HSE gives CeOS (F-43m) a calculated minimum direct band gap of 2.484 eV.
HSE06@PBE predicts that LuTaO4 (lutetium orthotantalate) (P-4m2) (at 12 GPa) has a calculated minimum direct band gap of 5.021 eV.
GGA-PBEsol predicts that BaO6SrZr2 (P4/mmm) has a calculated bandgap energy of 3.22 eV.
B3LYP gives Hf3S4Se2 (P3m1) a calculated bandgap energy of 1.65 eV.